Task: estimate the DFT (PBE) result for Ga3O4Cl (P4/mmm).
Answer: volume 13 Å3/atom

Task: estimate the r2SCAN meta-GGA result for TaTi2N3 (R32).
Answer: density 8.715 g/cc, avg. NN distance r_NN 2.168 Å, lattice constant a 5.046 Å, c 8.263 Å and average distance from the Ti site to its 6 nearest neighbors 2.176 Å

Task: estimate the DFT (PBE) result for RuO2 (P42/mnm).
Answer: stiffness matrix element C33 527.0 GPa and stiffness matrix element C44 112.8 GPa

Task: estimate the DFT (PBEsol) result for NbSi2Ti (Cmmm) (ε_biax = -2.4% in the (001) plane) (remark: without LO-TO splitting).
Answer: highest optical phonon frequency at Γ 381 cm-1

Q: What does r2SCAN+D3(BJ) give for GaIn3N4 (Cm)?
A: The computed bandgap energy is 0.2 eV.

Task: estimate the CHGNet 0.3.0 (machine-learned potential) result for hcp Tm (P6_3/mmc) (ε_biax = +3% in the (0001) plane).
Answer: strain energy 10.99 meV atom⁻¹ and half-trace of the in-plane stress tensor (compression negative) 1.880 GPa

Task: estimate the DFT (PBEsol) result for Mn3SSe2 (C2/m) (ε_biax = +4.5% in the (010) plane).
Answer: volume 19 Å3/atom

Task: estimate the DFT (PBE) result for Ge3N8Si3 (C2) (+3.6% [100] uniaxial strain).
Answer: uniaxial stress (tension positive) 11.95 GPa

Task: estimate the DFT (PBE) result for As4GaP4Sb7 (Pmm2) (lattice fixed to that of In7GaP4As4) (remark: doubtful).
Answer: density of electronic states g(E) within roughly 0.4 eV on either side of the Fermi level 0.476 states/eV per atom

Q: What does GLLB-SC give for Cs2Se2Te (Cmc2_1) (+0.8% [010] uniaxial strain)?
A: The computed minimum vertical band gap is 1.821 eV.

Q: What does DFT (PBE) give for hexagonal AlO3Y?
A: The computed minimum vertical band gap is 3.812 eV.

Q: What does HSE06@PBE give for Ge2As2Te5 (P-3m1) (+1% biaxial strain in the (0001) plane) (remark: doubtful: the step to a band edge, which was taken from another method's bands, may not hold here)?
A: The computed minimum vertical band gap is 0.570 eV.